Within rev-vdW-DF2, adsorbed MoO(acac) on the molybdenum (111) surface (acac: acetylacetonate) is found to have a minimum Mo-Mo bond length between adsorbate and surface of 2.51 Å, a minimum bond length from adsorbed-species carbon to surface molybdenum of 2.30 Å, a minimum bond length from adsorbed-species oxygen to surface molybdenum of 2.01 Å, a length of the longest C-C bond within the adsorbed species of 1.52 Å, a d_max(Mo-O) within the adsorbate of 2.16 Å and a d_max(C-O) within the adsorbate of 1.44 Å.